Computed values

Q: What does HISS give for a complex of one oxygen vacancy and 2 hydrogen atoms near the interface of GeO2 on Ge(001) (0.4 Å into the amorphous GeO2 from interface 1) (remark: one site in one model; the same calculation in HSE06 missed its lab check)?
A: The transition level above valence band of Ge (+2/0) is 0.13 eV.